formula  symmetry  case  functional  result
indium disilicate (In2Si2O7)  No. 12  [001] axis strained uniaxially by -2%  r²SCAN+D3(BJ)  strain-induced change in total energy 2.282 meV per atom; tension-positive uniaxial stress -3.012 GPa
WRu2Cu  No. 225  -  revTPSS  enthalpy of formation 0.10 eV atom⁻¹